DFT results

Task: estimate the r2SCAN result for tetragonal Mg$_{2}$Rh$_{4}$TlPb (space group P4/mmm, #123).
Answer: r2SCAN resistivity of a square wire of width 8 nm at 300 K 35.0 μΩ cm